r2SCAN+rVV10 predicts that the reaction YCl3(py)* + 3 H* (on O) → Y vacancy holding 3 H + YCl3(py)(g) (py = pyridine) at a top Y atom (originally bonded to 5 O) on bare bixbyite Y2O3(111) (1.94 nm² cell) (remark: not checked against measurements; a state may be metastable) has a desorption energy of the etch product of 5.59 eV.
one-shot HSE06 on r2SCAN+rVV10 orbitals and geometries gives a free-standing (110)-oriented film of polar orthorhombic HfO2 (Pmn21, 5 cation layers thick) (indexing cell 3.4 Å × 5.1 Å × 3.8 Å, HF uptake of 1 per 47 Å² per side) (remark: not checked against measurements) a surface energy (mean of both faces, relative to the crystal and free HF at 0 K) of 0.56 J/m², an energy relative to the bulk monoclinic (P21/c) phase and free HF at 0 K of 300.2 meV per cation, an energy of the crystal that it was cut from relative to the bulk monoclinic (P21/c) phase of 136.2 meV per cation and an energy change from the bare film (per HF taken up, negative if favorable) of -2.119 eV.